Computed values

compound, symmetry, system, method, remark, result
LaV2CoIr, Cmcm, -, MACE-MPA-0 (machine-learned potential), doubtful: it relaxed to a cell whose proportions differ from the given one's by over 8%; without LO-TO splitting, highest zone-center phonon frequency 239 cm⁻¹
In₂CaO₄, #227, (001) in-plane biaxial strain of -3.6%, DFT-PBEsol, -, lowest optical phonon at the zone centre (negative if imaginary) 82.40 cm⁻¹
BeHg7SSe7, P3m1, -, PET-MAD-S 1.6+D3(BJ) (machine-learned potential), -, lowest optical phonon at the zone centre (negative if imaginary) 13.25 cm⁻¹
MoZrGeS₆, #156, -, rVV10, -, volume 20 Å³ per atom
Mg2CuGaSe4, I-42m, -, DFT (r2SCAN), -, shear modulus (Hill average) 22.45 GPa; Young's modulus (Hill average) 59.61 GPa; elastic constant C11 74.20 GPa; elastic constant C12 48.16 GPa; elastic constant C13 48.55 GPa
Sr2RhAg, P4/mmm, -, PET-OMAD-S (machine-learned potential), without LO-TO splitting, highest zone-center phonon frequency 148 cm⁻¹
Rb2Cd2H4ClF, I4/mmm, -, rVV10, -, lowest optical phonon at the zone centre (negative if imaginary) -1384 cm⁻¹
LaZn2HgSi, I4mm, -, r²SCAN+SOC, -, density of states within about 0.2 eV of the Fermi level 0.250 states/eV per atom
RhCuMnHf, #216, -, DFT-PBEsol, -, formation energy -0.2 eV per atom
Sn₂PdAg, #123, using the AgInSn₂ cell parameters, hybrid DFT (HSE06), -, calculated band gap 0.0 eV
Ni₂BaSi, #59, -, DFT (r2SCAN), -, formation energy -0.5 eV per atom
CuZn, #187, -, PBEsol+SOC, -, density of states within about 0.2 eV of the Fermi level 0.302 states/eV per atom